Calculated properties

Ti$_5$WRu$_4$ (P4/mmm), (101) surface plane, thickness t = 9.0 Å
functional: r2SCAN
electronic density of states near the Fermi level (within about 0.2 eV): 0.575 states/eV per atom

Mg$_2$PN$_3$ (Cmc2$_1$), antimony substitutional on magnesium (Sb$_\text{Mg}$), 6.25% Sb doping
functional: vdW-DF2
total spin moment m$_s$ of the cell: 0.999 Bohr magnetons
highest spin moment of any atom: 0.265 Bohr magnetons

Zr$_4$Ag (I4/m)
functional: r2SCAN
mean atomic volume: 21.8 A^3/atom

HfZr$_3$SiN$_2$ (C2)
functional: PET-MAD-S 1.6 (machine-learned potential)
mean atomic volume: 16.3 A^3/atom

Ba$_3$AsPO$_2$Se$_6$ (P3m1)
functional: PBEsol
remark: doubtful: the cell and its end members may not have kept one structure
alloy formation enthalpy from the P-3m1 parent compounds Ba$_3$P$_2$O$_2$Se$_6$ and Ba$_3$As$_2$O$_2$Se$_6$: 1.589 meV per atom

AgCu$_2$TiS$_4$ (I-42m), bromine substitutional on sulfur (Br$_\text{S}$), substituted fraction x = 1/16
functional: r2SCAN-L
electronic density of states near the Fermi level (within about 0.4 eV): 0.629 states/eV per atom

Nb$_5$Se$_4$ (I4/m), titanium substitutional on niobium (Ti$_\text{Nb}$) (7-fold site), substituted fraction x = 1/15
functional: HSE06
substitution energy: -0.85 eV

La$_2$NiCuO$_6$ (R-3), (11-20) surface plane, thickness t = 5.4 Å
functional: r2SCAN
electron work function: 5.89 eV

Y$_2$Al (Pnma), (001) surface plane, thickness t = 18.7 Å
functional: optB88-vdW
electron work function: 2.96 eV

Sc$_2$S (P6$_3$/mmc), (10-10) surface plane, thickness t = 8.9 Å
functional: r2SCAN
specific surface energy: 1.34 J m⁻²

Tl$_2$ReCl$_2$Br$_4$ (C2/m)
functional: r2SCAN
remark: not the ground state
net spin moment: 0.33 μ_B/atom

In8Te2Se3S3 (Cm), sheet, 1 layer
functional: r2SCAN+D3(BJ)-ATM
hole eff. mass (directional harmonic avg.): 0.277 m_e

ordered Cd$_{0.5}$Zn$_{0.5}$SnO$_2$ (Pm), fluorine substitutional on oxygen (F$_\text{O}$) (next to 1 Cd and 3 Sn), substituted fraction x = 1/16
functional: HSE06+D3(BJ)
calculated largest eigenvalue gap in the neighborhood of the Fermi level: 0.777 eV
calculated HOMO-LUMO energy gap ΔE$_{HL}$: 0.000 eV

Pd$_2$NiGe$_4$ (R-3m)
functional: r2SCAN
mean atomic volume: 16.4 A^3/atom

ScInAl (P-6m2), (11-20) surface plane, thickness t = 7.0 Å
functional: r2SCAN+D3(BJ)
calculated band gap: 0.00 eV

ScZrAl (I4mm), (100) surface plane, thickness t = 11.0 Å
functional: HSE06
electronic density of states near the Fermi level (within about 0.2 eV): 0.730 states/eV per atom